crystal, case, theory, remark, "base-10 logarithm of the equilibrium fractional coverage of the intact adsorbate at 250 °C, without reactions"
bare TiN(100) surface, "bis(cyclopentadienyl)ruthenium adsorbed on a full inhibitor layer of trimethoxy(propyl)silane (bound by Si(nPr)(OMe)3 → SiC5H13O2* + CH3O*; 1.7 per nm²), 1.78 nm² cell, gas at 10 Pa", transition-state theory on r2SCAN+rVV10, not checked against measurements; with estimated vibrations, -8.5